DFT results

- strontium tungstate in C2/c, Rh-on-W substitution, site fraction 1/4: MS-B86bl net spin moment of the cell 1 μB, largest spin moment on one atom 0.394 μB
- Ag1 Br2 Cl1 Cs1 in I4/mmm, neutral Br-on-Ag antisite defect (4-fold site), periodic cell with 30 atoms: HSE06 hybrid DFT (remark: doubtful) net spin moment of the cell 0.000 μB
- α-PbO2-type germanium dioxide, Be-on-Ge substitution, site fraction 1/16: r2SCAN meta-GGA net spin moment of the cell 2 μB, largest spin moment on one atom 0.449 μB
- Mo1 Nb2 Se4 Te2 in P3m1, Ta-on-Nb substitution (site 2 of 2), x_Ta = 25%: HSE06 hybrid DFT (remark: doubtful) net spin moment of the cell 3.777 μB
- Ga1 Hg1 I1 Te1, neutral Ga-on-Te antisite defect in a sheet, periodic cell with 36 atoms: HLE16 net spin moment of the cell 1 μB, largest spin moment on one atom 0.166 μB
- F5 H2 K2 O1 V1 in C2/c, neutral missing vanadium atom, periodic cell with 44 atoms: DFT (PBEsol) net spin moment of the cell 3 μB, largest spin moment on one atom 0.848 μB
- Ba1 Li1 Sb1 in P6_3/mmc, Zn-on-Li substitution, site fraction 1/8: MS1 (remark: doubtful: the moment doesn't fit the electron count, so bands are partly filled on this k-mesh) net spin moment of the cell 0.777 μB, largest spin moment on one atom 0.061 μB
- LiNbO3-type magnesium titanate, Sb-on-Ti substitution, site fraction 1/8: DFT (PBEsol) (remark: doubtful) net spin moment of the cell 0.438 μB, largest spin moment on one atom 0.076 μB
- gurimite (barium orthovanadate), P-on-O substitution (5-fold site), x_P = 12.5%: LDA+U net spin moment of the cell 1 μB, largest spin moment on one atom 0.326 μB
- Ba3CaFe2O9 in P-3m1, Ga substituting for Fe, 1 in 6: r2SCAN meta-GGA net spin moment of the cell 1 μB, largest spin moment on one atom 2.368 μB
- Cr1 F6 Mg1 Rb1 in P312, Ni-on-Cr substitution, site fraction 1/6: r2SCAN meta-GGA (remark: doubtful: the moment doesn't fit the electron count, so bands are partly filled on this k-mesh) net spin moment of the cell 16.78 μB, largest spin moment on one atom 2.504 μB
- yttrium scandate in R3, neutral missing Sc atom (site 2 of 2), periodic cell with 30 atoms: DFT-LDA net spin moment of the cell 3 μB, largest spin moment on one atom 0.683 μB
- Ir1 O6 Sr4 in R-3c, Cd-on-Ir substitution, site fraction 1/4: r²SCAN+rVV10 net spin moment of the cell 5 μB, largest spin moment on one atom 0.832 μB
- Cs1 Hg2 In1 Se4 in I222, As-on-Se substitution, site fraction 1/16: r2SCAN meta-GGA net spin moment of the cell 1 μB, largest spin moment on one atom 0.477 μB
- Co1 La1 in P6_3/mmc, Ir-on-Co substitution, site fraction 1/16: r2SCAN meta-GGA (remark: doubtful) net spin moment of the cell 7.976 μB
- Hg1 Na1 Se1 in C2/m, neutral Na-on-Hg antisite defect, periodic cell with 24 atoms: DFT (PBEsol) net spin moment of the cell 1 μB, largest spin moment on one atom 0.261 μB
- Al5PAsSb3 in R3m, Ge substituting for Al (next to 3 P and 1 Sb), 1 in 20: HISS (remark: doubtful) net spin moment of the cell 0.500 μB, largest spin moment on one atom 0.072 μB
- Cl6 Mn1 Na2 Pb1 in R3, Au-on-Mn substitution, site fraction 1/4: SOGGA (remark: doubtful: the moment doesn't fit the electron count, so bands are partly filled on this k-mesh) net spin moment of the cell 14.71 μB, largest spin moment on one atom 4.360 μB
- BaNb2O6 in Pbam, Ru substituting for Nb, 1 in 8: r²SCAN+D3(BJ)-ATM net spin moment of the cell 3 μB, largest spin moment on one atom 1.657 μB
- Be3 Te4 Zn1 in P-43m, B-on-Be substitution, x_B = 8.33%: PBEsol+SOC net spin moment of the cell 0.917 μB, largest spin moment on one atom 0.191 μB, largest orbital moment on one atom, in size 0.001 μB
- wolframite-type gallium tantalate, Lu-on-Ta substitution, site fraction 1/8: r²SCAN+rVV10 net spin moment of the cell 2 μB, largest spin moment on one atom 0.628 μB
- K2AuMnBr6 in P-1, Pb substituting for K, 1 in 6: DFT-LDA net spin moment of the cell 13 μB, largest spin moment on one atom 3.872 μB
- GaAl2As3 in P63mc, Si substituting for As (next to 4 Al), 1 in 24: r²SCAN+D3(BJ)-ATM (remark: doubtful: the moment doesn't fit the electron count, so bands are partly filled on this k-mesh) net spin moment of the cell 0.554 μB, largest spin moment on one atom 0.116 μB
- La2O3 in C2/m, F substituting for O (6-fold site), under -1% of biaxial strain in the (11-20) plane, 1 in 18: DFT (PBEsol) (remark: doubtful) net spin moment of the cell 0.330 μB, largest spin moment on one atom 0.019 μB
- H6 Na4 Ru1 in R-3c, Rh-on-Ru substitution, site fraction 1/4: r2SCAN meta-GGA (remark: doubtful) net spin moment of the cell 0.407 μB, largest spin moment on one atom 0.102 μB
- Cu2 K4 Ra1 Rb5 Sb4 in Cm, close dopant pair: HSE06 hybrid DFT (remark: doubtful) net spin moment of the cell 0.000 μB
- ordered AlP0.2As0.4Sb0.4 in R3m, neutral interstitial Cu, periodic cell with 40 atoms: r²SCAN+D3(BJ) (remark: doubtful: the moment doesn't fit the electron count, so bands are partly filled on this k-mesh) net spin moment of the cell 0.556 μB, largest spin moment on one atom 0.060 μB
- RbCN4HO in P-1, P-on-C substitution, site fraction 1/6: rMS-RPBEl net spin moment of the cell 1 μB, largest spin moment on one atom 0.159 μB
- Ag1 Cd2 Ga1 S4 in Pmn2_1, Bi-on-S substitution (site 3 of 3), site fraction 1/16: TPSS net spin moment of the cell 1 μB
- ordered PbZr0.5Ti0.5O3 in Cm, N-on-O substitution (next to 2 Zr), site fraction 1/18: DFT (PBEsol) net spin moment of the cell 1 μB, largest spin moment on one atom 0.595 μB
- cubic nickel oxide, C-on-O substitution, site fraction 1/16: r²SCAN+rVV10 (remark: not the ground state) net spin moment of the cell 28 μB, largest spin moment on one atom 1.695 μB
- I4 Se1 Tl2 in I4/mmm, neutral missing Tl atom, periodic cell with 28 atoms: DFT (PBEsol) (remark: doubtful) net spin moment of the cell 0.249 μB, largest spin moment on one atom 0.021 μB